Relaxed structures from a DFT study of the reaction O-SiH2(NEt2)* + O3 → O-SiH2(NEtCHMe-OOOH)* (oxidant's insertion; following O-H* + SiH2(NEt2)2 → O-SiH2(NEt2)* + HNEt2; the grafted Si is bonded to one O of the surface) on α-cristobalite SiO2(101) with 4.9 single silanols per nm²

They can include metastable forms and reference structures, such as a clean host or a free molecule. Learned potentials proposed many of the starting structures, and made any amorphous part.

A slab (C4H27NO67Si33), relaxed in r2SCAN+rVV10 with the first 40 atoms held:
132
Lattice="12.8567 0 0 -2.0524 12.6918 0 0 0 25" pbc="T T F"
H 7.08 2.814 6
H 3.353 5.987 6
H -0.375 9.16 6
H 8.755 12.333 6
H 1.73 0.184 6.474
H 10.859 3.357 6.474
H 7.132 6.53 6.474
H 3.405 9.703 6.474
O 5.86 1.102 7.332
O 2.133 4.275 7.332
O 11.262 7.448 7.332
O 7.535 10.621 7.332
Si 6.589 2.542 7.355
Si 2.862 5.715 7.355
Si -0.866 8.888 7.355
Si 8.264 12.061 7.355
Si 2.254 0.294 7.843
O 9.266 0.518 7.774
Si 11.383 3.467 7.843
O 5.539 3.691 7.774
Si 7.656 6.64 7.843
O 1.812 6.864 7.774
Si 3.929 9.813 7.843
O 10.942 10.037 7.774
O 0 2.816 7.898
O 9.129 5.989 7.898
O 5.402 9.162 7.898
O 1.675 12.335 7.898
Si 5.232 0.017 8.345
O 2.383 1.84 8.29
Si 1.505 3.19 8.345
O 11.512 5.013 8.29
Si 10.634 6.363 8.345
O 7.785 8.186 8.29
Si 6.907 9.536 8.345
O 4.058 11.358 8.29
O 7.806 2.577 8.414
O 4.078 5.75 8.414
O 0.351 8.923 8.414
O 9.48 12.096 8.414
Si 9.103 1.721 8.845
Si 10.777 11.24 8.85
O 10.409 2.671 8.865
Si 5.378 4.889 8.851
O 6.678 5.849 8.864
Si 1.652 8.068 8.861
O 2.956 9.019 8.863
O -0.773 12.189 8.867
O 5.267 0.648 9.826
O 1.546 3.807 9.835
O 10.673 7.004 9.824
O 6.911 10.17 9.831
O 8.879 1.147 10.336
O 5.198 4.279 10.334
O 10.541 10.683 10.348
O 1.471 7.539 10.381
O 9.226 5.317 11.214
O 1.794 11.641 11.234
Si 4.608 0.379 11.269
O 0.104 2.137 11.258
Si 0.907 3.544 11.29
Si 10.011 6.732 11.264
O 5.496 8.506 11.287
Si 6.278 9.923 11.292
O 3.572 1.569 11.605
O -0.109 4.756 11.623
O 8.99 7.931 11.613
O 5.268 11.125 11.664
Si 9.412 1.348 11.848
Si 5.685 4.487 11.865
Si 1.941 7.714 11.926
Si 11.061 10.848 11.869
O 10.873 0.69 12.006
O -0.318 10.228 12.012
O 7.166 3.888 12.105
O 9.564 2.908 12.239
O 5.791 6.057 12.209
O 3.413 7.1 12.156
Si 8.71 4.274 12.35
O -1.677 12.399 12.325
O 5.773 0.415 12.392
Si 12.394 1.092 12.36
O 2.062 3.543 12.421
O 11.169 6.732 12.393
Si 4.973 7.434 12.39
O 2.032 9.265 12.389
O 7.465 9.939 12.39
Si 1.198 10.652 12.378
O 8.374 0.596 12.831
Si 3.394 2.682 12.774
O 4.647 3.705 12.822
Si -0.361 5.88 12.759
Si 8.767 9.058 12.755
O 10.048 10.043 12.843
Si 5.058 12.284 12.771
O 0.894 6.895 12.853
O 12.522 1.804 13.817
O 8.927 4.962 13.814
O 1.256 11.455 13.785
O 5.197 8.018 13.887
H 3.186 0.982 14.186
O 3.22 1.948 14.207
H 9.832 4.921 14.155
O -0.701 5.155 14.179
H 6.11 8.167 14.167
O 8.42 8.341 14.176
O 4.856 11.612 14.224
H -0.345 4.268 14.306
H 8.74 7.441 14.303
H 0.192 1.338 14.484
H 1.851 11.209 14.555
H 3.662 9.296 15.019
H 1.143 8.968 15.059
O -1.519 11.611 15.234
O -0.951 10.524 15.491
O -0.857 12.682 15.461
H 2.066 7.614 15.707
Si 4.249 11.933 15.7
H 5.865 0.65 15.822
C 1.8 8.658 15.873
C 3.068 9.494 15.913
N 2.826 10.952 15.965
H 5.313 11.605 16.68
H 1.234 8.715 16.804
H 3.684 9.181 16.768
H 0.952 10.982 16.899
H 1.832 12.49 16.952
C 1.946 11.408 17.057
C 2.44 11.068 18.458
H 2.508 9.99 18.611
H 3.424 11.5 18.653
H 1.745 11.465 19.199

A slab (C4H27NO67Si33), relaxed in r2SCAN+rVV10 with the first 40 atoms held:
132
Lattice="12.8567 0 0 -2.0524 12.6918 0 0 0 25" pbc="T T F"
H 7.08 2.814 6
H 3.353 5.987 6
H -0.375 9.16 6
H 8.755 12.333 6
H 1.73 0.184 6.474
H 10.859 3.357 6.474
H 7.132 6.53 6.474
H 3.405 9.703 6.474
O 5.86 1.102 7.332
O 2.133 4.275 7.332
O 11.262 7.448 7.332
O 7.535 10.621 7.332
Si 6.589 2.542 7.355
Si 2.862 5.715 7.355
Si -0.866 8.888 7.355
Si 8.264 12.061 7.355
Si 2.254 0.294 7.843
O 9.266 0.518 7.774
Si 11.383 3.467 7.843
O 5.539 3.691 7.774
Si 7.656 6.64 7.843
O 1.812 6.864 7.774
Si 3.929 9.813 7.843
O 10.942 10.037 7.774
O 0 2.816 7.898
O 9.129 5.989 7.898
O 5.402 9.162 7.898
O 1.675 12.335 7.898
Si 5.232 0.017 8.345
O 2.383 1.84 8.29
Si 1.505 3.19 8.345
O 11.512 5.013 8.29
Si 10.634 6.363 8.345
O 7.785 8.186 8.29
Si 6.907 9.536 8.345
O 4.058 11.358 8.29
O 7.806 2.577 8.414
O 4.078 5.75 8.414
O 0.351 8.923 8.414
O 9.48 12.096 8.414
Si 9.103 1.721 8.844
Si 10.775 11.239 8.85
O 10.409 2.672 8.865
Si 5.378 4.89 8.852
O 6.678 5.849 8.863
Si 1.651 8.067 8.86
O 2.955 9.019 8.863
O -0.774 12.188 8.867
O 5.271 0.646 9.828
O 1.547 3.807 9.836
O 10.675 7.005 9.823
O 6.91 10.169 9.831
O 8.882 1.146 10.334
O 5.201 4.285 10.338
O 10.533 10.677 10.345
O 1.47 7.532 10.377
O 9.228 5.32 11.215
O 1.788 11.648 11.233
Si 4.611 0.381 11.271
O 0.099 2.148 11.265
Si 0.911 3.55 11.293
Si 10.014 6.735 11.264
O 5.498 8.508 11.292
Si 6.281 9.924 11.294
O 3.579 1.575 11.604
O -0.1 4.766 11.625
O 8.993 7.934 11.615
O 5.273 11.127 11.67
Si 9.418 1.349 11.844
Si 5.691 4.493 11.868
Si 1.943 7.713 11.919
Si 11.059 10.846 11.863
O 10.877 0.685 12.004
O -0.322 10.216 11.991
O 7.171 3.892 12.106
O 3.415 7.096 12.149
O 9.572 2.91 12.231
O 5.796 6.062 12.219
Si 8.716 4.275 12.349
O -1.669 12.399 12.303
O 5.771 0.407 12.399
Si 12.4 1.089 12.357
O 2.069 3.546 12.421
O 11.172 6.735 12.395
Si 4.971 7.436 12.394
O 2.038 9.267 12.369
O 7.469 9.941 12.391
Si 1.189 10.645 12.363
O 8.376 0.605 12.827
Si 3.401 2.688 12.774
O 4.653 3.712 12.826
Si -0.356 5.887 12.762
Si 8.77 9.06 12.757
O 10.051 10.046 12.847
Si 5.066 12.287 12.774
O 0.897 6.905 12.856
O 12.547 1.788 13.816
O 8.936 4.957 13.816
O 1.228 11.417 13.79
O 5.182 8.026 13.891
H 3.144 0.987 14.167
O 3.244 1.947 14.208
H 9.841 4.915 14.155
O -0.697 5.163 14.182
H 6.094 8.173 14.177
O 8.423 8.346 14.18
O 4.88 11.626 14.236
H -0.318 4.288 14.324
H 8.751 7.45 14.314
H 0.083 1.244 14.516
H 1.903 11.188 14.491
H 1.304 8.908 14.98
O -1.35 11.457 15.185
H 3.801 9.282 15.266
Si 4.245 11.973 15.695
O -1.282 12.608 15.743
H 5.852 0.69 15.78
H 2.145 7.627 15.844
C 1.845 8.675 15.897
O -1.138 10.464 15.92
N 2.825 10.99 15.95
C 3.087 9.536 16.053
H 0.822 11.059 16.547
H 1.691 12.587 16.635
H 1.154 8.781 16.735
H 5.283 11.655 16.704
C 1.784 11.516 16.831
H 3.576 9.311 17.01
C 2.008 11.278 18.32
H 2.05 10.215 18.557
H 2.941 11.74 18.654
H 1.187 11.715 18.889

A slab (C4H27NO67Si33), relaxed in r2SCAN+rVV10 with the first 40 atoms held:
132
Lattice="12.8567 0 0 -2.0524 12.6918 0 0 0 25" pbc="T T F"
H 7.08 2.814 6
H 3.353 5.987 6
H -0.375 9.16 6
H 8.755 12.333 6
H 1.73 0.184 6.474
H 10.859 3.357 6.474
H 7.132 6.53 6.474
H 3.405 9.703 6.474
O 5.86 1.102 7.332
O 2.133 4.275 7.332
O 11.262 7.448 7.332
O 7.535 10.621 7.332
Si 6.589 2.542 7.355
Si 2.862 5.715 7.355
Si -0.866 8.888 7.355
Si 8.264 12.061 7.355
Si 2.254 0.294 7.843
O 9.266 0.518 7.774
Si 11.383 3.467 7.843
O 5.539 3.691 7.774
Si 7.656 6.64 7.843
O 1.812 6.864 7.774
Si 3.929 9.813 7.843
O 10.942 10.037 7.774
O 0 2.816 7.898
O 9.129 5.989 7.898
O 5.402 9.162 7.898
O 1.675 12.335 7.898
Si 5.232 0.017 8.345
O 2.383 1.84 8.29
Si 1.505 3.19 8.345
O 11.512 5.013 8.29
Si 10.634 6.363 8.345
O 7.785 8.186 8.29
Si 6.907 9.536 8.345
O 4.058 11.358 8.29
O 7.806 2.577 8.414
O 4.078 5.75 8.414
O 0.351 8.923 8.414
O 9.48 12.096 8.414
Si 9.104 1.72 8.848
Si 5.381 4.892 8.848
Si 10.774 11.238 8.846
O 10.409 2.672 8.865
O 6.679 5.851 8.863
Si 1.651 8.067 8.857
O 2.954 9.02 8.863
O -0.774 12.187 8.868
O 5.242 0.659 9.828
O 1.542 3.788 9.845
O 10.683 7.008 9.821
O 6.925 10.172 9.828
O 8.895 1.144 10.342
O 5.213 4.291 10.333
O 10.517 10.656 10.33
O 1.47 7.521 10.37
O 9.29 5.277 11.203
O 1.82 11.634 11.238
Si 4.619 0.382 11.289
O 0.135 2.114 11.31
Si 0.929 3.526 11.313
Si 10.037 6.711 11.263
O 5.517 8.5 11.275
Si 6.304 9.911 11.291
O 8.986 7.881 11.624
O 3.585 1.552 11.697
O -0.093 4.733 11.651
O 5.29 11.108 11.667
Si 11.07 10.791 11.839
Si 9.444 1.321 11.853
Si 5.73 4.506 11.853
Si 1.967 7.688 11.905
O -0.302 10.166 11.919
O 10.904 0.657 12.002
O 7.206 3.889 12.076
O 3.441 7.07 12.109
O 5.844 6.073 12.21
O 9.593 2.878 12.26
Si 8.75 4.253 12.344
Si 1.197 10.606 12.325
O -1.646 12.337 12.3
O 5.807 0.407 12.384
Si 12.43 1.033 12.379
O 2.094 3.545 12.432
O 11.201 6.732 12.386
Si 4.99 7.43 12.378
O 2.067 9.244 12.356
O 7.494 9.919 12.384
O 8.409 0.564 12.837
Si 3.441 2.723 12.819
O 4.693 3.741 12.813
Si -0.336 5.878 12.768
Si 8.781 9.019 12.759
O 10.083 9.979 12.831
Si 5.083 12.267 12.769
O 0.931 6.88 12.85
O 8.953 4.956 13.803
O 1.149 11.365 13.759
O -0.263 1.675 13.861
O 5.158 8.03 13.875
H 9.85 4.909 14.161
O -0.691 5.191 14.203
H 6.059 8.185 14.187
O 8.427 8.316 14.182
O 4.848 11.592 14.22
O 3.379 2.143 14.323
H 8.723 7.407 14.306
H -0.252 4.361 14.414
H 0.116 1.079 14.526
H 2.977 1.292 14.515
H 1.801 11.275 14.528
H -0.273 11.867 14.512
H 0.992 9.116 15.004
H 3.499 9.403 15.041
O -0.843 12.273 15.219
Si 4.236 11.972 15.678
H 5.981 0.723 15.781
H 1.851 7.776 15.758
C 1.602 8.834 15.861
C 2.895 9.633 15.922
N 2.719 11.116 15.938
O 2.189 0.037 16.111
H 5.227 11.546 16.696
H 0.99 8.957 16.753
H 3.485 9.318 16.791
O 0.555 11.556 16.921
H 4.251 0.046 17.126
C 1.964 11.668 17.074
C 2.263 11.028 18.421
H 1.903 10.002 18.468
H 3.339 11.028 18.599
H 1.774 11.6 19.207

A slab (C4H27NO67Si33), relaxed in r2SCAN+rVV10 with the first 40 atoms held:
132
Lattice="12.8567 0 0 -2.0524 12.6918 0 0 0 25" pbc="T T F"
H 7.08 2.814 6
H 3.353 5.987 6
H -0.375 9.16 6
H 8.755 12.333 6
H 1.73 0.184 6.474
H 10.859 3.357 6.474
H 7.132 6.53 6.474
H 3.405 9.703 6.474
O 5.86 1.102 7.332
O 2.133 4.275 7.332
O 11.262 7.448 7.332
O 7.535 10.621 7.332
Si 6.589 2.542 7.355
Si 2.862 5.715 7.355
Si -0.866 8.888 7.355
Si 8.264 12.061 7.355
Si 2.254 0.294 7.843
O 9.266 0.518 7.774
Si 11.383 3.467 7.843
O 5.539 3.691 7.774
Si 7.656 6.64 7.843
O 1.812 6.864 7.774
Si 3.929 9.813 7.843
O 10.942 10.037 7.774
O 0 2.816 7.898
O 9.129 5.989 7.898
O 5.402 9.162 7.898
O 1.675 12.335 7.898
Si 5.232 0.017 8.345
O 2.383 1.84 8.29
Si 1.505 3.19 8.345
O 11.512 5.013 8.29
Si 10.634 6.363 8.345
O 7.785 8.186 8.29
Si 6.907 9.536 8.345
O 4.058 11.358 8.29
O 7.806 2.577 8.414
O 4.078 5.75 8.414
O 0.351 8.923 8.414
O 9.48 12.096 8.414
Si 9.105 1.72 8.847
Si 5.381 4.892 8.847
Si 10.774 11.238 8.846
O 10.409 2.672 8.865
O 6.679 5.852 8.862
Si 1.65 8.066 8.857
O 2.953 9.021 8.864
O -0.774 12.187 8.869
O 5.234 0.648 9.833
O 1.55 3.792 9.843
O 10.685 7.012 9.819
O 6.922 10.176 9.828
O 8.897 1.144 10.339
O 5.218 4.291 10.334
O 10.52 10.653 10.329
O 1.465 7.514 10.366
O 9.298 5.278 11.198
Si 4.632 0.383 11.306
O 0.158 2.107 11.303
Si 0.94 3.525 11.312
Si 10.044 6.712 11.262
O 5.52 8.501 11.271
Si 6.308 9.911 11.294
O 1.838 11.634 11.295
O 8.993 7.878 11.629
O 3.598 1.553 11.715
O -0.091 4.722 11.652
O 5.297 11.104 11.691
Si 9.461 1.325 11.844
Si 11.077 10.786 11.836
Si 5.742 4.509 11.851
Si 1.971 7.671 11.898
O -0.297 10.157 11.914
O 10.92 0.657 11.982
O 7.217 3.888 12.072
O 3.447 7.051 12.085
O 5.859 6.076 12.206
O 9.61 2.88 12.25
Si 8.762 4.252 12.339
Si 1.199 10.582 12.347
O -1.634 12.331 12.297
O 5.833 0.422 12.386
Si 12.444 1.029 12.369
O 2.104 3.548 12.432
O 11.211 6.73 12.383
Si 4.99 7.426 12.367
O 2.073 9.225 12.352
O 7.502 9.916 12.383
O 8.435 0.569 12.836
Si 3.452 2.733 12.828
O 4.706 3.748 12.815
Si -0.332 5.869 12.768
O 0.941 6.863 12.85
Si 8.789 9.018 12.762
O 10.091 9.979 12.832
Si 5.104 12.278 12.779
O 8.965 4.951 13.8
O 1.103 11.282 13.809
O -0.255 1.672 13.852
O 5.135 8.029 13.866
H 9.864 4.908 14.155
O -0.696 5.185 14.201
H 6.031 8.191 14.186
O 8.435 8.321 14.188
O 4.873 11.641 14.249
O 3.4 2.172 14.338
H 8.728 7.412 14.314
H -0.252 4.358 14.419
H 0.097 1.065 14.521
H 1.803 11.346 14.517
H -0.324 11.823 14.536
H 2.939 1.363 14.574
H 2.947 9.535 14.881
O -0.871 12.274 15.233
H 5.924 0.919 15.587
Si 4.263 12.186 15.66
C 2.848 9.81 15.933
O 2.192 0.11 16.044
N 2.794 11.299 16
H 1.874 9.438 16.261
H 4.954 9.472 16.322
H 3.934 8.065 16.531
C 3.983 9.142 16.696
H 5.297 11.988 16.702
O 0.6 11.691 16.916
H 4.249 0.259 17.104
C 2 11.871 17.09
H 3.946 9.331 17.767
H 1.938 10.252 18.528
C 2.257 11.293 18.475
H 3.32 11.349 18.709
H 1.696 11.863 19.213

A slab (C4H27NO67Si33), relaxed in r2SCAN+rVV10 with the first 40 atoms held:
132
Lattice="12.8567 0 0 -2.0524 12.6918 0 0 0 25" pbc="T T F"
H 7.08 2.814 6
H 3.353 5.987 6
H -0.375 9.16 6
H 8.755 12.333 6
H 1.73 0.184 6.474
H 10.859 3.357 6.474
H 7.132 6.53 6.474
H 3.405 9.703 6.474
O 5.86 1.102 7.332
O 2.133 4.275 7.332
O 11.262 7.448 7.332
O 7.535 10.621 7.332
Si 6.589 2.542 7.355
Si 2.862 5.715 7.355
Si -0.866 8.888 7.355
Si 8.264 12.061 7.355
Si 2.254 0.294 7.843
O 9.266 0.518 7.774
Si 11.383 3.467 7.843
O 5.539 3.691 7.774
Si 7.656 6.64 7.843
O 1.812 6.864 7.774
Si 3.929 9.813 7.843
O 10.942 10.037 7.774
O 0 2.816 7.898
O 9.129 5.989 7.898
O 5.402 9.162 7.898
O 1.675 12.335 7.898
Si 5.232 0.017 8.345
O 2.383 1.84 8.29
Si 1.505 3.19 8.345
O 11.512 5.013 8.29
Si 10.634 6.363 8.345
O 7.785 8.186 8.29
Si 6.907 9.536 8.345
O 4.058 11.358 8.29
O 7.806 2.577 8.414
O 4.078 5.75 8.414
O 0.351 8.923 8.414
O 9.48 12.096 8.414
Si 9.105 1.72 8.85
Si 5.38 4.892 8.847
Si 10.775 11.238 8.849
O 10.409 2.674 8.865
O 6.679 5.851 8.864
Si 1.651 8.066 8.857
O 2.954 9.02 8.864
O -0.774 12.188 8.868
O 5.246 0.657 9.827
O 1.539 3.801 9.837
O 10.681 7.009 9.821
O 6.918 10.175 9.827
O 8.907 1.147 10.346
O 5.21 4.292 10.335
O 10.522 10.669 10.338
O 1.47 7.514 10.368
O 9.274 5.296 11.209
O 1.812 11.649 11.249
Si 4.613 0.393 11.286
O 0.137 2.12 11.304
Si 0.915 3.54 11.298
Si 10.03 6.726 11.264
O 5.499 8.519 11.283
Si 6.293 9.928 11.29
O -0.114 4.742 11.631
O 8.985 7.902 11.619
O 3.585 1.583 11.659
O 5.283 11.13 11.664
Si 9.445 1.335 11.862
Si 5.727 4.519 11.852
Si 1.959 7.688 11.905
O -0.304 10.177 11.932
Si 11.072 10.809 11.85
O 10.907 0.684 12.037
O 7.198 3.899 12.089
O 3.433 7.069 12.122
O 5.84 6.086 12.202
O 9.586 2.895 12.26
Si 8.743 4.268 12.349
O 2.063 9.245 12.343
Si 1.198 10.612 12.337
O -1.643 12.354 12.311
O 5.8 0.433 12.383
Si 12.439 1.053 12.396
O 2.09 3.584 12.408
O 11.191 6.74 12.391
Si 4.981 7.441 12.38
O 7.483 9.935 12.383
O 8.401 0.582 12.842
Si 3.427 2.744 12.777
O 4.688 3.756 12.823
Si -0.348 5.877 12.76
O 0.92 6.878 12.848
Si 8.775 9.039 12.755
O 10.075 9.999 12.834
Si 5.072 12.287 12.769
O 8.946 4.965 13.812
O 1.17 11.351 13.772
O -0.244 1.711 13.869
O 5.16 8.027 13.883
O 3.266 2.014 14.212
H 9.847 4.93 14.16
O -0.689 5.162 14.186
H 6.063 8.198 14.179
O 8.412 8.331 14.176
O 4.831 11.608 14.217
H -0.335 4.276 14.325
H 8.723 7.429 14.306
H 0.274 1.183 14.503
H 1.814 11.272 14.539
H -0.132 12.1 14.535
H 3.522 2.476 15.01
H 0.987 9.128 14.999
H 3.495 9.392 15.021
O -0.723 12.439 15.259
H 1.838 7.763 15.719
Si 4.237 11.955 15.69
H 5.974 0.704 15.82
C 1.6 8.821 15.844
C 2.902 9.606 15.913
N 2.737 11.087 15.97
O 2.267 0.104 16.229
H 0.995 8.932 16.743
H 5.258 11.538 16.682
H 3.498 9.262 16.768
O 0.581 11.554 16.964
C 1.991 11.614 17.125
H 2.256 12.674 17.22
C 2.278 10.919 18.448
H 1.9 9.899 18.459
H 3.355 10.894 18.626
H 1.798 11.472 19.253

A slab (C4H27NO67Si33), relaxed in r2SCAN+rVV10 with the first 40 atoms held:
132
Lattice="12.8567 0 0 -2.0524 12.6918 0 0 0 25" pbc="T T F"
H 7.08 2.814 6
H 3.353 5.987 6
H -0.375 9.16 6
H 8.755 12.333 6
H 1.73 0.184 6.474
H 10.859 3.357 6.474
H 7.132 6.53 6.474
H 3.405 9.703 6.474
O 5.86 1.102 7.332
O 2.133 4.275 7.332
O 11.262 7.448 7.332
O 7.535 10.621 7.332
Si 6.589 2.542 7.355
Si 2.862 5.715 7.355
Si -0.866 8.888 7.355
Si 8.264 12.061 7.355
Si 2.254 0.294 7.843
O 9.266 0.518 7.774
Si 11.383 3.467 7.843
O 5.539 3.691 7.774
Si 7.656 6.64 7.843
O 1.812 6.864 7.774
Si 3.929 9.813 7.843
O 10.942 10.037 7.774
O 0 2.816 7.898
O 9.129 5.989 7.898
O 5.402 9.162 7.898
O 1.675 12.335 7.898
Si 5.232 0.017 8.345
O 2.383 1.84 8.29
Si 1.505 3.19 8.345
O 11.512 5.013 8.29
Si 10.634 6.363 8.345
O 7.785 8.186 8.29
Si 6.907 9.536 8.345
O 4.058 11.358 8.29
O 7.806 2.577 8.414
O 4.078 5.75 8.414
O 0.351 8.923 8.414
O 9.48 12.096 8.414
Si 9.11 1.721 8.849
Si 10.774 11.238 8.848
O 10.408 2.679 8.863
Si 5.377 4.89 8.852
O 6.678 5.848 8.864
Si 1.652 8.065 8.856
O 2.952 9.022 8.863
O -0.773 12.186 8.867
O 5.238 0.63 9.845
O 1.523 3.849 9.812
O 10.671 7.019 9.816
O 6.93 10.164 9.828
O 5.194 4.288 10.341
O 10.509 10.671 10.335
O 8.952 1.152 10.352
O 1.482 7.497 10.362
O 9.191 5.371 11.212
Si 4.602 0.405 11.313
O 0.137 2.153 11.251
Si 0.877 3.594 11.261
Si 9.99 6.778 11.252
O 5.452 8.562 11.298
Si 6.265 9.961 11.28
O 1.746 11.691 11.311
O -0.167 4.778 11.606
O 8.977 7.987 11.585
O 5.29 11.209 11.583
O 3.606 1.624 11.675
Si 9.445 1.398 11.875
Si 5.686 4.526 11.867
Si 1.941 7.698 11.905
Si 11.04 10.849 11.851
O -0.355 10.184 11.964
O 10.908 0.777 12.147
O 7.159 3.918 12.119
O 9.568 2.969 12.226
O 5.802 6.102 12.182
O 3.413 7.1 12.178
O 2.032 9.264 12.3
O -1.649 12.404 12.256
O 5.767 0.399 12.441
Si 12.466 1.114 12.386
O 2.059 3.657 12.356
Si 8.7 4.323 12.351
O 11.145 6.778 12.385
Si 4.968 7.467 12.397
O 7.435 9.972 12.399
Si 1.146 10.612 12.361
Si -0.393 5.911 12.743
Si 8.743 9.092 12.747
O 8.376 0.657 12.83
Si 3.359 2.79 12.778
O 4.65 3.763 12.849
O 0.883 6.899 12.835
O 10.02 10.081 12.847
Si 5.092 12.303 12.76
O 8.922 5.01 13.815
O -0.144 1.778 13.852
O 5.218 8.037 13.896
O 1.108 11.248 13.855
H 0.776 1.802 14.159
O 2.913 2.186 14.212
H 9.826 4.963 14.156
O -0.754 5.203 14.167
H 6.141 8.173 14.152
O 8.394 8.345 14.153
O 4.967 11.546 14.169
H 8.731 7.45 14.275
H -0.34 4.355 14.361
H 1.905 11.269 14.412
H 3.431 1.557 14.738
H 3.042 9.18 14.765
H 0.161 12.09 15.367
H 6.533 10.237 15.668
Si 5.496 11.288 15.693
H 2.593 7.846 15.821
C 2.753 8.926 15.785
O 2.572 12.065 15.948
H 1.806 9.418 16.013
O 3.604 0.375 16.17
H 5.978 12.573 16.246
O 0.292 12.406 16.286
H 4.758 8.753 16.514
N 4.237 10.741 16.74
C 3.856 9.318 16.757
C 3.305 11.711 17.196
H 3.836 12.626 17.479
H 3.584 9.042 17.78
H 1.755 10.435 18.01
C 2.364 11.289 18.295
H 1.701 12.115 18.541
H 2.948 11.036 19.181
